First-principles data

| compound | system | theory | remark | result |
|---|---|---|---|---|
| amorphous In-Ga-Zn oxide (In:Ga:Zn = 1:1:4) | O atom (of a hydroxyl; neighbours Zn at 1.99 Å (which has 4 O), In at 2.17 Å (6 O), Ga at 2.27 Å (5 O); H at 0.982 Å; 0.98 Å from the defect) at interstitial H (charge +1; as a hydroxyl; nearest metals Zn at 2.3 Å, Ga at 2.6 Å, Ga at 2.7 Å, In at 2.9 Å and Zn at 2.9 Å), 1 eV broadening, energy scale calibrated to ZnO's measured peak | LAK with a full core hole on r2SCAN geometries | not checked against measurements; a learned potential made the glass | peak cross-section of the O K-edge absorption (1st of 3 peaks) 1.18 Mb; peak cross-section of the O K-edge absorption (2nd of 3 peaks) 1.36 Mb; peak cross-section of the O K-edge absorption (3rd of 3 peaks) 0.49 Mb |
| SiHCl3* → SiCl3* + H* over RuSi(110) in the CsCl structure type, Ru/Si-terminated, carrying 6.2 CO/nm² | 0.97 nm² of surface per periodic cell | RPBE//rev-vdW-DF2 | the clean surface's value is doubtful; DFT didn't follow the whole path | energy of the transition state less that on the clean surface, both relative to the gas 0.92 eV |